Calculated properties

YAG (Y3Al5O12) (space group Ia-3d) / DFT (r2SCAN) / strongest infrared line: 453 cm-1 / strongest infrared line's intensity: 3048 km/mol / total infrared intensity: 15327 km/mol / highest polar longitudinal frequency: 856 cm-1
SrVMoO6 (space group P1) / r2SCAN+U and HSE06 / strongest infrared line: 577 cm-1 / strongest infrared line's intensity: 1401 km/mol / total infrared intensity: 10145 km/mol / highest polar longitudinal frequency: 862 cm-1
La6MoO12 (space group R-3) / DFT (r2SCAN) / strongest infrared line: 311 cm-1 / strongest infrared line's intensity: 6920 km/mol / total infrared intensity: 23177 km/mol / highest polar longitudinal frequency: 632 cm-1
YAgS<sub>2</sub> (space group Pnma) / DFT (r2SCAN) / strongest infrared line: 244 cm-1 / strongest infrared line's intensity: 464 km/mol / total infrared intensity: 1781 km/mol / highest polar longitudinal frequency: 347 cm-1